| Formula | Case | Theory | Remark | Intensity-weighted average harmonic wavenumber [cm-1] | Anharmonicity-corrected wavenumber (Morse model) [cm-1] | ω_harm (D in place of H) [cm-1] |
|---|---|---|---|---|---|---|
| amorphous SiO2 with 4.1 OH/nm² | band of the antisymmetric C-H stretch of CH3 bonded to C (2 modes per cell) at the reacting site before the step O-H* + O-Ru(EtCp)* → (O)2Ru* + EtCpH (earlier: Ru(EtCp)(dmpd) binds at O-H and loses dmpd as Hdmpd; dmpd = 2,4-dimethylpentadienyl), lateral cell size 1.5 nm² | r2SCAN+rVV10 | such values missed their lab check in r2SCAN+rVV10; one small patch, and a learned potential made the glass | 3101 | 2974 | 2296 |